First-principles data

orthorhombic Na₂Si₂Se₅ in Cmcm; r²SCAN+rVV10; Bader volume averaged over Na sites: 11.0 Å³; Bader volume averaged over Si sites: 8.2 Å³; Bader volume averaged over Se sites: 39.6 Å³
rhombohedral Co₂Ni₂Ga in R-3m; r²SCAN; Bader volume averaged over Co sites: 11.0 Å³; Bader volume averaged over Ni sites: 11.6 Å³; Bader volume averaged over Ga sites: 11.6 Å³